crystal & symmetry & method & average Bader charge of Hf [e] & average Bader charge of Zr [e] & average Bader charge of Ti [e] & average Bader charge of Ni [e] & average Bader charge of As [e] \\
\hline
HfZrTiNi4As4 & Pm & r2SCAN & 1.61 & 1.61 & 1.46 & -0.19 & -0.98 \\